First-principles data

Eu2CuO4 (space group I4/mmm) by PBE => magnetic moment 1.70 μB/atom
TaNbC$_{2}$ (space group Imma) by PBEsol => volume 11.0 Å³/atom